Calculations on C11H13N5O5 (space group P1) with r2SCAN+rVV10 yield a C 2p orbital occupancy per atom of 2.4, a VBM-referenced center of mass of the occupied C 2p partial DOS of -5.66 eV, a H 1s orbital occupancy per atom of 0.6, a VBM-referenced center of mass of the occupied H 1s partial DOS of -5.89 eV, an O 2p orbital occupancy per atom of 4.7 and a VBM-referenced center of mass of the occupied O 2p partial DOS of -3.27 eV.
Calculations on LiNaRb₂Se₂ (space group #72) with r2SCAN+rVV10 yield a Rb 4p orbital occupancy per atom of 6.0, a VBM-referenced center of mass of the occupied Rb 4p partial DOS of -10.79 eV, a Se 4p orbital occupancy per atom of 5.4 and a VBM-referenced center of mass of the occupied Se 4p partial DOS of -0.79 eV.
With r2SCAN+U, we obtain for CuH₄Na₂O₄ (space group #33) a Cu 3d orbital occupancy per atom of 9.2, a VBM-referenced center of mass of the occupied Cu 3d partial DOS of -3.29 eV, an O 2p orbital occupancy per atom of 5.1, a VBM-referenced center of mass of the occupied O 2p partial DOS of -3.14 eV, a H 1s orbital occupancy per atom of 0.3 and a VBM-referenced center of mass of the occupied H 1s partial DOS of -5.93 eV.
With r2SCAN+rVV10, we obtain for Ca₄NTe₂ (space group #139) a N 2p orbital occupancy per atom of 4.9, an E_F-referenced center of mass of the occupied N 2p partial DOS of -3.63 eV, a Te 5s orbital occupancy per atom of 1.8, an E_F-referenced center of mass of the occupied Te 5s partial DOS of -13.29 eV, a Te 5p orbital occupancy per atom of 5.3 and an E_F-referenced center of mass of the occupied Te 5p partial DOS of -4.95 eV.
With DFT (r2SCAN), we obtain for Pd4BiAs3 (space group Imm2) a Pd 4d orbital occupancy per atom of 9.2, an E_F-referenced center of mass of the occupied Pd 4d partial DOS of -3.66 eV, a Bi 6s orbital occupancy per atom of 1.9, an E_F-referenced center of mass of the occupied Bi 6s partial DOS of -10.96 eV, a Bi 6p orbital occupancy per atom of 2.9 and an E_F-referenced center of mass of the occupied Bi 6p partial DOS of -3.48 eV.
With DFT (r2SCAN), we obtain for O₈Pr₃Re (space group #14) a Pr 5d orbital occupancy per atom of 1.2, a VBM-referenced center of mass of the occupied Pr 5d partial DOS of -2.19 eV, a Re 5d orbital occupancy per atom of 3.8, a VBM-referenced center of mass of the occupied Re 5d partial DOS of -5.14 eV, an O 2p orbital occupancy per atom of 4.8 and a VBM-referenced center of mass of the occupied O 2p partial DOS of -1.99 eV.
With DFT (r2SCAN), we obtain for Y2Ir3ZnSi4 (space group P-4m2) an Y 4d orbital occupancy per atom of 2.2, an E_F-referenced center of mass of the occupied Y 4d partial DOS of -2.84 eV, an Ir 5d orbital occupancy per atom of 8.2, an E_F-referenced center of mass of the occupied Ir 5d partial DOS of -3.38 eV, a Zn 3d orbital occupancy per atom of 9.9 and an E_F-referenced center of mass of the occupied Zn 3d partial DOS of -7.88 eV.
Calculations on Ba₆CuN₂ (space group #12) with r2SCAN+rVV10 yield a Ba 5p orbital occupancy per atom of 6.0, an E_F-referenced center of mass of the occupied Ba 5p partial DOS of -13.94 eV, a Cu 3d orbital occupancy per atom of 9.9, an E_F-referenced center of mass of the occupied Cu 3d partial DOS of -2.72 eV, a N 2p orbital occupancy per atom of 4.7 and an E_F-referenced center of mass of the occupied N 2p partial DOS of -1.87 eV.
Calculations on Cs₂O₂PtRb (space group #58) with r2SCAN+rVV10 yield an O 2p orbital occupancy per atom of 5.1 and a VBM-referenced center of mass of the occupied O 2p partial DOS of -3.36 eV.
With DFT (r2SCAN), we obtain for In₃Sc₃Zn₂ (space group #189) a Sc 3d orbital occupancy per atom of 2.0, an E_F-referenced center of mass of the occupied Sc 3d partial DOS of -1.60 eV, a Zn 3d orbital occupancy per atom of 9.9, an E_F-referenced center of mass of the occupied Zn 3d partial DOS of -7.59 eV, an In 5s orbital occupancy per atom of 1.2 and an E_F-referenced center of mass of the occupied In 5s partial DOS of -5.95 eV.
With DFT (r2SCAN), we obtain for NiCm₆Si₂S₁₄ (space group #143) a Ni 3d orbital occupancy per atom of 8.5, a VBM-referenced center of mass of the occupied Ni 3d partial DOS of -2.04 eV, a Cm 6d electron count per atom (filled states) of 1.9, a Cm 5f electron count per atom (filled states) of 7.1, an occupied Cm 5f band center relative to the VBM of -2.51 eV and a Si 3p orbital occupancy per atom of 2.2.
Calculations on Ga₂MnNi₉ (space group #123) with DFT (r2SCAN) yield a Mn 3d orbital occupancy per atom of 5.7, an E_F-referenced center of mass of the occupied Mn 3d partial DOS of -2.59 eV, a Ni 3d orbital occupancy per atom of 8.8, an E_F-referenced center of mass of the occupied Ni 3d partial DOS of -2.04 eV, a Ga 4s orbital occupancy per atom of 1.3 and an E_F-referenced center of mass of the occupied Ga 4s partial DOS of -7.50 eV.
Calculations on CuFeNi₄ (space group #47) with DFT (r2SCAN) yield a Fe 3d orbital occupancy per atom of 6.6, an E_F-referenced center of mass of the occupied Fe 3d partial DOS of -3.32 eV, a Ni 3d orbital occupancy per atom of 8.8, an E_F-referenced center of mass of the occupied Ni 3d partial DOS of -2.12 eV, a Cu 3d orbital occupancy per atom of 9.7 and an E_F-referenced center of mass of the occupied Cu 3d partial DOS of -3.18 eV.
Calculations on BPt₂Rh₄Sn₂ (space group #139) with DFT (r2SCAN) yield a Rh 4d orbital occupancy per atom of 8.4, an E_F-referenced center of mass of the occupied Rh 4d partial DOS of -2.65 eV, a Pt 5d orbital occupancy per atom of 8.9, an E_F-referenced center of mass of the occupied Pt 5d partial DOS of -3.88 eV, a Sn 5s orbital occupancy per atom of 1.4 and an E_F-referenced center of mass of the occupied Sn 5s partial DOS of -8.28 eV.
With DFT (r2SCAN), we obtain for Ti5Te (space group Cmmm) a Ti 3d orbital occupancy per atom of 3.0, an E_F-referenced center of mass of the occupied Ti 3d partial DOS of -1.28 eV, a Te 5s orbital occupancy per atom of 1.6, an E_F-referenced center of mass of the occupied Te 5s partial DOS of -13.35 eV, a Te 5p orbital occupancy per atom of 4.4 and an E_F-referenced center of mass of the occupied Te 5p partial DOS of -5.35 eV.
With DFT (r2SCAN), we obtain for IrSbTe (space group P213) an Ir 5d orbital occupancy per atom of 8.1, a VBM-referenced center of mass of the occupied Ir 5d partial DOS of -2.52 eV, a Sb 5s orbital occupancy per atom of 1.7, a VBM-referenced center of mass of the occupied Sb 5s partial DOS of -9.14 eV, a Sb 5p orbital occupancy per atom of 3.2 and a VBM-referenced center of mass of the occupied Sb 5p partial DOS of -3.18 eV.
Calculations on BiMgPtO6 (space group P42nm) with DFT (r2SCAN) yield a Bi 6s orbital occupancy per atom of 1.1, an E_F-referenced center of mass of the occupied Bi 6s partial DOS of -9.50 eV, a Bi 6p orbital occupancy per atom of 1.1, an E_F-referenced center of mass of the occupied Bi 6p partial DOS of -4.78 eV, a Pt 5d orbital occupancy per atom of 7.3 and an E_F-referenced center of mass of the occupied Pt 5d partial DOS of -4.66 eV.
With DFT (r2SCAN), we obtain for Ba2PdPt4Sb3 (space group P-4m2) a Sb 5s orbital occupancy per atom of 1.7, an E_F-referenced center of mass of the occupied Sb 5s partial DOS of -9.88 eV, a Sb 5p orbital occupancy per atom of 3.6 and an E_F-referenced center of mass of the occupied Sb 5p partial DOS of -3.69 eV.
Calculations on CeMoO4Br (space group Pc) with r2SCAN+U yield a Ce 5d orbital occupancy per atom of 1.1, a VBM-referenced center of mass of the occupied Ce 5d partial DOS of -4.41 eV, a Ce 4f orbital occupancy per atom of 1.2, a VBM-referenced center of mass of the occupied Ce 4f partial DOS of -0.25 eV, a Mo 4d orbital occupancy per atom of 3.3 and a VBM-referenced center of mass of the occupied Mo 4d partial DOS of -6.11 eV.
Calculations on Rb₂S₆ThU (space group #14) with r2SCAN+rVV10 yield a U 5f orbital occupancy per atom of 2.8, a VBM-referenced center of mass of the occupied U 5f partial DOS of -1.52 eV, a S 3p orbital occupancy per atom of 4.5 and a VBM-referenced center of mass of the occupied S 3p partial DOS of -1.83 eV.
Calculations on Y5Sb2P (space group Pnma) with r2SCAN+rVV10 yield a P 3p orbital occupancy per atom of 3.8 and an E_F-referenced center of mass of the occupied P 3p partial DOS of -3.42 eV.
Calculations on Cs₂HgSe₄Zn₂ (space group #12) with r2SCAN+rVV10 yield a Se 4p orbital occupancy per atom of 5.2 and a VBM-referenced center of mass of the occupied Se 4p partial DOS of -2.36 eV.
With r2SCAN+rVV10, we obtain for C₁₈H₂₂Cl₄N₆O₄Pt (space group #2) a N 2p orbital occupancy per atom of 3.2, a VBM-referenced center of mass of the occupied N 2p partial DOS of -5.79 eV, a H 1s orbital occupancy per atom of 0.7, a VBM-referenced center of mass of the occupied H 1s partial DOS of -5.47 eV, a Cl 3p orbital occupancy per atom of 5.4 and a VBM-referenced center of mass of the occupied Cl 3p partial DOS of -1.82 eV.
Calculations on Sc3Ir2Zn (space group Cmmm) with DFT (r2SCAN) yield a Sc 3d orbital occupancy per atom of 2.0, an E_F-referenced center of mass of the occupied Sc 3d partial DOS of -2.41 eV, an Ir 5d orbital occupancy per atom of 8.1, an E_F-referenced center of mass of the occupied Ir 5d partial DOS of -2.87 eV, a Zn 3d orbital occupancy per atom of 9.9 and an E_F-referenced center of mass of the occupied Zn 3d partial DOS of -7.41 eV.
With r2SCAN+U+rVV10, we obtain for Na₂Cu(CO₃)₂·3H₂O (space group #14) an O 2p orbital occupancy per atom of 4.9 and a VBM-referenced center of mass of the occupied O 2p partial DOS of -3.80 eV.
With r2SCAN+rVV10, we obtain for BaCaBi (space group I4/mmm) a Ba 5p orbital occupancy per atom of 6.0, an E_F-referenced center of mass of the occupied Ba 5p partial DOS of -14.45 eV, a Bi 6s orbital occupancy per atom of 1.9, an E_F-referenced center of mass of the occupied Bi 6s partial DOS of -10.62 eV, a Bi 6p orbital occupancy per atom of 4.9 and an E_F-referenced center of mass of the occupied Bi 6p partial DOS of -2.13 eV.
With DFT (r2SCAN), we obtain for Gd5Ru19P12 (space group P-62m) a P 3p orbital occupancy per atom of 3.3 and an E_F-referenced center of mass of the occupied P 3p partial DOS of -5.06 eV.
Calculations on As₈NiRu₃ (space group #10) with DFT (r2SCAN) yield a Ni 3d orbital occupancy per atom of 8.8, an E_F-referenced center of mass of the occupied Ni 3d partial DOS of -2.98 eV, a Ru 4d orbital occupancy per atom of 7.3, an E_F-referenced center of mass of the occupied Ru 4d partial DOS of -3.12 eV, an As 4s orbital occupancy per atom of 1.7 and an E_F-referenced center of mass of the occupied As 4s partial DOS of -11.66 eV.
With DFT (r2SCAN), we obtain for CoGe₄Ir₃La₂ (space group #115) an Ir 5d orbital occupancy per atom of 8.1, an E_F-referenced center of mass of the occupied Ir 5d partial DOS of -2.90 eV, a Ge 4s orbital occupancy per atom of 1.4, an E_F-referenced center of mass of the occupied Ge 4s partial DOS of -9.26 eV, a Ge 4p orbital occupancy per atom of 2.8 and an E_F-referenced center of mass of the occupied Ge 4p partial DOS of -3.71 eV.
With r2SCAN+rVV10, we obtain for Au₄Bi₅Ge (space group #12) an Au 5d orbital occupancy per atom of 9.6, an E_F-referenced center of mass of the occupied Au 5d partial DOS of -4.98 eV, a Ge 4s orbital occupancy per atom of 1.7, an E_F-referenced center of mass of the occupied Ge 4s partial DOS of -8.46 eV, a Ge 4p orbital occupancy per atom of 2.8 and an E_F-referenced center of mass of the occupied Ge 4p partial DOS of -4.11 eV.
Calculations on Mn₃O₁₆Sb₂Ti₃ (space group #1) with r2SCAN+U yield a Sb 5p orbital occupancy per atom of 1.0, a VBM-referenced center of mass of the occupied Sb 5p partial DOS of -5.92 eV, an O 2p orbital occupancy per atom of 4.9 and a VBM-referenced center of mass of the occupied O 2p partial DOS of -3.71 eV.
With DFT (r2SCAN), we obtain for Y3Fe2Ge7 (space group Cmmm) an Y 4d orbital occupancy per atom of 2.2, an E_F-referenced center of mass of the occupied Y 4d partial DOS of -2.91 eV, a Fe 3d orbital occupancy per atom of 7.0, an E_F-referenced center of mass of the occupied Fe 3d partial DOS of -2.13 eV, a Ge 4s orbital occupancy per atom of 1.4 and an E_F-referenced center of mass of the occupied Ge 4s partial DOS of -8.75 eV.